r2SCAN+rVV10 predicts that aminated monoclinic HfO2(001), with 3.8 bridging NH2 and 3.8 bridging OH per nm², after replacing 3.8 NH2 per nm² by Cl (lateral cell area of 1.05 nm²) (remark: from a provisional projection; the starting surface has a lower form) has an average ICOHP of the Cl-Hf bonds for added Cl coordinated to 1 Hf of -4.55 eV and an average covalent bond order ICOBI between Cl and Hf for newly added Cl bonded to 1 Hf of 0.71.